Within HISS, chlorine incorporated in place of oxygen in an amorphous InGaZnO₄ network quenched at 270 kelvin per picosecond (at the oxygen site bound to gallium at 1.90 and 2.04 Å and to indium at 2.12 and 2.30 Å prior to defect formation) (remark: a learned potential made the glass; not checked against measurements; one site in one model; includes a lasting rearrangement of the glass) is found to have an incorporation energy of ½Cl₂ into the O vacancy (initial charge 0, final charge +1, Fermi energy at the CBM, negative if exothermic) of -1.71 eV and an incorporation energy of ½Cl₂ into the O vacancy (initial charge +2, final charge +1, Fermi energy at the CBM, negative if exothermic) of -0.85 eV.